r²SCAN+rVV10 predicts that Cs2AgTaS4 (#70) has a hull distance of 0.0 meV per atom, a cohesive energy of 4.43 eV atom⁻¹, a D_calc of 4.46 g cm⁻³ and a ΔH_f (incl. SOC) of -1.253 eV atom⁻¹.
r2SCAN gives RbBS3 (#14) a shortest B–S bond length of 1.90 Å and a shortest Rb–S bond length of 3.39 Å.
r2SCAN gives La2ScAlS6 (#14) (300 K) a phonon thermal conductivity in the a direction inside one 100 nm grain of 1.6 W m⁻¹ K⁻¹, a phonon thermal conductivity in the b direction inside one 100 nm grain of 1.7 W m⁻¹ K⁻¹ and an intragrain lattice thermal conductivity along c for a grain size of 100 nm of 1.9 W m⁻¹ K⁻¹.
PBEsol on HSE06 bands gives conduction electrons in chalcopyrite magnesium germanium diarsenide a 300 K effective mass for conductivity in the a direction of 0.12 m_0 and an inertial (conductivity) effective mass parallel to c at 300 K of 0.11 m_0.
r2SCAN gives LaZn2Al2 (#139) a resistivity ρ at 300 K of 14 micro-ohm cm.
r²SCAN+rVV10 predicts that InAlSe3 (#36) (600 K) has a median group speed of heat-carrying modes in the direction of best heat conduction of 1.6 km s⁻¹ and a κ-weighted median phonon lifetime for transport along the most conductive direction of 9.4 ps.
r²SCAN+U predicts that Cs3Co2F9 (#15) has a one-dimensional rms displacement of Cs atoms at 298 K of 0.149 Å, a one-dimensional rms displacement of Co atoms at 298 K of 0.123 Å and a one-dimensional rms displacement of F atoms at 298 K of 0.149 Å.
When SiC (phase not stated) is measured, the electronic permittivity is 6.7 (approximate). r2SCAN predicts that 51R-carborundum has a frequency of the most intense Raman mode of 787 cm-1, a percentage of the total Raman spectral area in the strongest line of 35, an absolute Raman efficiency of the dominant peak of 56 ×10⁻⁹ per cm per sr, a Raman efficiency (total) of 160 ×10⁻⁹ per cm per sr and an orientationally averaged clamped-ion permittivity of 6.62.
r²SCAN+U gives AgCoPdO4 (#74) (600 K) a 100 × F_cubic/F_harmonic at classical thermal displacements of 19, a four-phonon percentage of the total scattering rate of heat-carrying phonons of 11 and a Wigner coherence term as a percentage of total κ_L of 8.
r2SCAN predicts that YMgScS4 (#74) (600 K) has a frequency ω at which the normalized cumulative κ_L of 100 nm grains reaches 50% of 62 cm-1 and a frequency ω at which the normalized cumulative κ_L of 100 nm grains reaches 90% of 208 cm-1.
r²SCAN+rVV10 gives K2SnBr6 (P4/mnc) a percent expansion of the a axis for 1% volume expansion of 0.39 and a percent change in lattice parameter c per 1% change in volume of 0.23.
r2SCAN gives Ho3Rh9Sn3Si2 (#189) a resistivity ρ_a at T = 300 K of 92 micro-ohm cm and an electrical resistivity along the c axis at 300 K of 16 micro-ohm cm.